Computed values

[r²SCAN+rVV10] BaCuSe2 in No. 129: elongation of the equilibrium shape = 1, flatness of the equilibrium shape = 1.24, mean surface energy of the equilibrium shape = 0.49 J/m², formation energy of a 5 nm particle = -1.215 eV per atom, sphericity of the equilibrium shape = 0.881
[r2SCAN meta-GGA] Pd3Ge in No. 140: net magnetic moment = 0.00 μB per atom
[RPBE] Sm5Zn4In (110) in No. 123: adsorption energy of N by RPBE = -0.82 eV
[r2SCAN meta-GGA] KCr3S5 in No. 12: bulk modulus = 58 GPa
[r2SCAN meta-GGA] C15 TaV2 (311): work function = 4.05 eV
[r2SCAN meta-GGA] Sc5Rh2Al4 in No. 55, neutral Sc vacancy, Sc-rich limit: formation energy = 2.48 eV
[r2SCAN meta-GGA] Li3Al2VO6 in C2/m: net magnetic moment = 0.00 μB per atom
[r2SCAN meta-GGA] Rb24Pb7SbF48 in No. 1: density = 4.64 g/cm³, energy above competing phases = 55 meV/atom, cohesive energy = 3.73 eV/atom
[HSE06 hybrid DFT] ScNb3O9 in No. 11: volume = 13.0 Å³ per atom
[r2SCAN meta-GGA] Hf5ZrN6 in No. 193: shear modulus = 184 GPa, Young's modulus = 450 GPa
[r2SCAN meta-GGA] CaTi2SnO6 (210) in No. 31: ionization potential = 5.90 eV
[r²SCAN+rVV10] Sb3Te2S2 in No. 12: net magnetic moment = 0.00 μB per atom
[r2SCAN meta-GGA] GdB2O4(OH) in No. 14: net magnetic moment = 0.00 μB per atom
[r2SCAN meta-GGA] GdFe2SiC (112) in No. 63: work function = 3.89 eV
[r2SCAN meta-GGA] MnGa2F6 in Pnma, (021) surface (remark: perhaps lowered by a distortion): surface energy = 0.36 J/m²
[r²SCAN+U] Li3UO4 in No. 139: volume = 10.5 Å³ per atom
[r²SCAN+rVV10] Ba2CuScO4 (101) in No. 123: ionization potential = 3.15 eV
[r²SCAN+rVV10, averaged at 300 K] Al2Ge2O7 in C2/c: mean hole mass = 6.00 mₑ
[r2SCAN meta-GGA] CaMg2Pt in Cmcm, (010) surface: adsorption energy of H by r2SCAN = -0.39 eV, adsorption energy of CO by r2SCAN = -1.051 eV, adsorption energy of H less that of CO by r2SCAN = 0.66 eV
[r²SCAN+rVV10] OsGa15Bi8P8 in No. 5: calculated band gap = 0.00 eV
[r2SCAN meta-GGA] Ag8Cu8Hg8Ge7VS32 in No. 82: density = 5.53 g/cm³, energy above competing phases = 18 meV/atom, cohesive energy = 3.23 eV/atom
[derived from HSE06, and from the study of self-trapping (r²SCAN, with the carrier's self-interaction removed), with any spin-orbit correction] Mg3Se2S in Cc: calculated band gap, with any spin-orbit shift, less the depth of the self-trapped hole's level = 3.07 eV
[the study of a defect (r²SCAN+rVV10, against HSE06's band edges)] Hg3CdTe4 in No. 215, F in an interstitial position: defect's formation energy in mid-gap, under the growth that favours it = 1.34 eV, interstitial's formation energy in mid-gap, from its element = -1.94 eV
[HSE06 hybrid DFT] TlV2SbO8 in No. 62: calculated least direct gap = 4.36 eV, density = 4.94 g/cm³, energy above competing phases = -33 meV/atom
[r2SCAN meta-GGA] Bi2Ge2Se5 (0001) in No. 164: ionization potential = 5.62 eV
[r2SCAN meta-GGA] CuGeO3 in No. 14: flatness of the equilibrium shape = 1.766, share of the equilibrium shape on its main form of face = 27 %, mean surface energy of the equilibrium shape = 0.80 J/m², formation energy of a 5 nm particle = -1.245 eV per atom
[the study of a defect (r²SCAN, against HSE06's band edges)] GaAl7O12 in No. 148, Ga-site Cr: defect's formation energy in mid-gap, under the growth that favours it = 0.01 eV
[r²SCAN+rVV10, without spin-orbit coupling, averaged at 300 K, over all directions] Ca3WO6 in No. 148: mean hole mass = 5.13 mₑ
[r²SCAN+U] Sr23ZnNi24O72 in No. 8: lowest optical vibration at Γ = 58 cm⁻¹, highest vibration at Γ, without the longitudinal shift = 693 cm⁻¹
[r2SCAN meta-GGA] AgZn2GaSe4 (001) in No. 121: surface energy = 0.46 J/m²
[r2SCAN meta-GGA] chalcopyrite BeSnP2 (102) (remark: on (102), nearest to P and Sn): barrier to splitting gaseous H2 in r2SCAN = 0.186 eV, transition-state energy for splitting H2 in r2SCAN = 0.19 eV
[r²SCAN+rVV10] Lu2Be2SiO7 in No. 113: formation energy = -3.46 eV per atom